DFT results

orthorhombic IrOs$_{3}$(010) surface (space group Pmmn, orthorhombic) by DFT-r2SCAN → work function 5.44 eV
monoclinic zinc pyroarsenate (Zn$_{2}$As$_{2}$O$_{7}$) (space group C2/c, monoclinic), interstitial hydrogen atom (H$_\text{i}$) by derived from HSE06, and from the study of a defect (r²SCAN, against HSE06's band edges) → formation energy of H⁺ at hydrogen's donor level 0.99 eV
Na2Ir(OH)6 (space group P-1) by DFT-HSE06 → calculated least direct gap 2.19 eV
tetragonal Ga$_{4}$NbCaS (space group P4/nmm, tetragonal) by DFT-r2SCAN → shear modulus 34 GPa, Young's modulus 88 GPa
rhombohedral Nb$_{14}$InLi$_{13}$O$_{28}$ (space group R3, rhombohedral) by DFT-r2SCAN → volume 10.1 Å³/atom
cubic BiTb$_{3}$O$_{6}$ (space group Ia$\bar{3}$, cubic) by DFT-HSE06 → volume 15.6 Å³/atom
trigonal VAl$_{2}$S$_{4}$ (space group P$\bar{3}$m1, trigonal) by r²SCAN+rVV10 → volume 19.9 Å³/atom
monoclinic MoTiZrO$_{7}$(100) surface (space group P2$_{1}$/c, monoclinic) by band alignment in G0W0 (on r²SCAN's bands) → ionisation energy by G0W0 9.63 eV, electron affinity by G0W0 at the most stable face 5.35 eV
tetragonal calcium indium oxide (CaIn$_{2}$O$_{4}$) (space group P4$_{1}$22, tetragonal) by DFT-r2SCAN → volume 14.0 Å³/atom
rhombohedral Sn$_{2}$Cu$_{2}$Co$_{3}$Hf$_{3}$Sc$_{2}$Sb$_{3}$ (space group R3m, rhombohedral) by DFT-HSE06 → calculated band gap 0.69 eV
BaSb2 (space group P21/m) by DFT-r2SCAN → volume 36.2 Å³/atom
orthorhombic Au$_{2}$PtBa$_{2}$ (space group Cmcm, orthorhombic) by DFT-PBEsol → volume 28.3 Å³/atom
YIrAl (space group Pnma), (210) surface by DFT-r2SCAN → surface energy 1.41 J/m2
Si15O8N14 (space group Pc), (210) surface by DFT-r2SCAN → surface energy 2.08 J/m2
cubic W$_{3}$Ba$_{4}$S$_{7}$ (space group Fm$\bar{3}$m, cubic) by DFT-r2SCAN → density 5.96 g/cm³, energy above competing phases 178 meV/atom, cohesive energy 5.27 eV/atom
hexagonal germanium (Ge) (space group P6$_{1}$22, hexagonal) by r²SCAN+rVV10 → shear modulus 44 GPa, Young's modulus 107 GPa; vs measured: Ge (Fd-3m): shear modulus = 54.8 GPa; Ge (cubic, Fd-3m): Young's modulus = 130.3 GPa (298 K)
Nd2IrCu (space group P21/m) by DFT-r2SCAN → volume 23.3 Å³/atom
rhombohedral Al$_{7}$Ta$_{4}$Pa$_{2}$ (space group R$\bar{3}$m, rhombohedral) by DFT-r2SCAN → energy of formation -0.30 eV/atom
orthorhombic AlLaSrBaS$_{5}$ (space group Ima2, orthorhombic) by DFT-HSE06 → calculated band gap 3.07 eV
tetragonal Zn$_{2}$CuNi$_{12}$V(111) surface (space group I4/mmm, tetragonal) by DFT-r2SCAN → work function 4.91 eV
hexagonal InAuNd (space group P$\bar{6}$2m, hexagonal) by DFT-r2SCAN → energy of formation -0.85 eV/atom
orthorhombic BiAuNb$_{4}$Ta$_{2}$ (space group Cmcm, orthorhombic) by DFT-r2SCAN → volume 20.1 Å³/atom
orthorhombic CrAlSr$_{2}$O$_{5}$(100) surface (space group Ima2, orthorhombic) by DFT-r2SCAN (remark: perhaps lowered by a distortion) → surface energy 1.34 J/m2
hexagonal Ni$_{9}$Fe$_{3}$Mg$_{2}$P$_{7}$ (space group P$\bar{6}$, hexagonal) by DFT-r2SCAN → largest atomic moment 2.61 μB, magnetisation 0.00 T, size of the spin polarisation at Fermi level 0.00 %, lead of parallel spins over the best other order -60 meV per magnetic atom
monoclinic Ta$_{4}$Ba$_{5}$O$_{15}$ (space group C2/m, monoclinic) by DFT-HSE06 → density 7.77 g/cm³, energy above competing phases 37 meV/atom
monoclinic Co$_{2}$ZrScSi$_{2}$ (space group P2$_{1}$/m, monoclinic) by DFT-r2SCAN → largest atomic moment 0.98 μB, magnetisation 0.00 T, size of the spin polarisation at Fermi level 2 %
orthorhombic aluminium chromate (Al$_{2}$Cr$_{3}$O$_{12}$) (space group Pbcn, orthorhombic) by DFT-r2SCAN → density 3.47 g/cm³, energy above competing phases 25 meV/atom, cohesive energy 5.22 eV/atom
rhombohedral Al$_{7}$Ga$_{6}$MoSb$_{6}$As$_{7}$S (space group R3, rhombohedral) by r²SCAN+rVV10 → bulk modulus 63 GPa
hexagonal Re$_{4}$Au$_{3}$PdN$_{8}$ (space group P6$_{3}$/mmc, hexagonal) by DFT-PBEsol → density 14.17 g/cm³, energy above competing phases -35 meV/atom, states at Fermi level 0.19 per eV per atom
Ba2Pt (space group Pnma), (201) surface by DFT-r2SCAN → work function 2.42 eV
tetragonal U$_{8}$PtSr$_{7}$Ba$_{16}$O$_{48}$ (space group I4/mmm, tetragonal) by DFT-PBEsol → volume 17.3 Å³/atom
orthorhombic TcMo$_{3}$Nb$_{3}$ (space group Pnma, orthorhombic) by DFT-r2SCAN → mean energy of a set of vacancies 3.16 eV